GeLa<sub>2</sub>Rh<sub>2</sub> in C2/c was studied in r2SCAN, where its n(Ge 4s) per atom summed over filled states equals 1.4, its germanium 4s band centre (filled states only, Fermi level at zero) equals -8.97 eV, its n(Ge 4p) per atom summed over filled states equals 2.8 and its germanium 4p band centre (filled states only, Fermi level at zero) equals -2.94 eV.
Bi<sub>2</sub>PaRb in R-3m was studied in r2SCAN+rVV10, where its n(Rb 4p) per atom summed over filled states equals 6.0, its centroid of the occupied Rb 4p PDOS (E<sub>VBM</sub> = 0) equals -11.52 eV, its n(Pa 6d) per atom summed over filled states equals 2.8, its n(Pa 5f) per atom summed over filled states equals 1.6, its centroid of the occupied Pa 5f PDOS (E<sub>VBM</sub> = 0) equals -0.40 eV and its n(Bi 6s) per atom summed over filled states equals 1.6.